At the a mean-field microkinetic model on r2SCAN+rVV10//rev-vdW-DF2 (worse than guessing on published processes) level, thermal ALD of Mo on Mo(110) from Mo(acac)3, then H2 (doses: 10 Pa for 2 s then 100 Pa for 10 s, with 5 s purges, acac: acetylacetonate) (remark: this model missed its lab check; the precursor already loosens a ligand as it lands; the model has no sink for the precursor's carbon, so any that stays limits growth; no growth of Mo, with solid MoC favoured; that may be false, as this functional puts deposition too far uphill) shows a net Mo growth per cycle (100 °C) of 0.00 atoms/nm², a net Mo growth per cycle (200 °C) of 0.00 atoms/nm², a net Mo growth per cycle (300 °C) of 0.00 atoms/nm² and a net Mo growth per cycle (400 °C) of 0.00 atoms/nm².
At the a mean-field microkinetic model on optB88-vdW//rev-vdW-DF2 (worse than guessing on published processes) level, thermal-mode ALD of MoSi<sub>2</sub>, step 1 MoBr<sub>4</sub>, step 2 Si<sub>3</sub>H<sub>8</sub>, on the Si-terminated tetragonal MoSi<sub>2</sub>(112) growth surface (doses: 10 Pa for 2 s then 100 Pa for 10 s, with 5 s purges) (remark: this model missed its lab check; growth from the precursor alone may be false; some by-products' volatility is assumed; saturation is unsure, as dense layers rebuild the surface; self-limited growth; the amount may depend on the film's assumed reach) shows a net Mo growth per cycle (300 °C) of 8.9 atoms/nm², a net Si growth per cycle (300 °C) of 18 atoms/nm², a net Mo growth per cycle (400 °C) of 13 atoms/nm² and a net Si growth per cycle (400 °C) of 27 atoms/nm².